Simulation summary

Ni(111) (Fm3̄m) grown on GaN(0001)B (P6₃mc), coincidence cell 2 was studied in r2SCAN+rVV10, where its shortest distance across equals 1.91 Å and its interface dipole equals -0.403 eV. Within r2SCAN, In₂Pt₃ (P6₃/mmc) is found to have a magnetic moment of 0.00 μB per atom.